First-principles data

With r2SCAN+rVV10, harmonic, we obtain for chalcopyrite zinc tin arsenide (I$\bar{4}$2d) (element: Sn) a r2SCAN+vdW rms vibrational amplitude of Sn per Cartesian direction at 298 K of 0.097 Å.

Calculations on LiSn$_{2}$As$_{3}$O$_{12}$ (Cmm2) (element: Sn) with r2SCAN+rVV10, harmonic yield a r2SCAN+vdW rms vibrational amplitude of Sn per Cartesian direction at 298 K of 0.053 Å.